Simulation summary

At the SCAN0 level, Ga2NAs (P-4m2) (+3% shear strain between [110] and [001]) shows a calculated Eg of 1.4 eV.

According to HSE12, Pt2ScSi2 (C2/m) has a calculated Eg of 0.0 eV.

At the SCAN level, VHfSi2O7 (C2) (at 3 GPa) shows a calculated Eg of 1.9 eV.

At the HSE06 level, Mo2AlTlO8 (P-3m1) shows a calculated Eg of 5.6 eV.

According to HSE06, Ag3PO4 (P-3m1) has a calculated Eg of 1.7 eV.

According to r2SCAN, Al3PtMg3Si2 (P-62m) has a calculated Eg of 0.0 eV.

At the evGW0@r2SCAN level, Cs2Bi2O5 (P1) shows a calculated Eg of 3.4 eV.

At the MS2 level, Al2ZnW (I-4m2) (at 10 GPa) shows a calculated Eg of 0.0 eV.

At the DD-r2SCANH level, Cd2Si2AsP3 (C2) (on the lattice of Cd2Ge2AsP3) shows a calculated Eg of 2.1 eV.

At the r2SCANh level, KClF2 (R-3m) shows a calculated Eg of 4.7 eV.

According to r2SCANh+SOC, TiGeO4 (I-4m2) (on the lattice of TiSnO4) has a calculated Eg of 3.5 eV.

At the DD-PBE0 level, GaBiTe3 (Cmc2_1) shows a calculated Eg of 1.3 eV.